First-principles data

At the HSE06 level, Al3As6Ga2Sb in P3m1 shows a computed min. direct gap of 0.879 eV. According to HSE06+D3(BJ), SiSbSe3 in R-3 has a computed min. direct gap of 0.849 eV. At the PBEsol level, AlAs3BGa in P3m1 shows a computed min. direct gap of 0.259 eV. According to QSGW, ordered Mg0.75Zn0.25O in Pm-3m (-4.5% uniaxial strain along [111]) has a computed min. direct gap of 7.208 eV.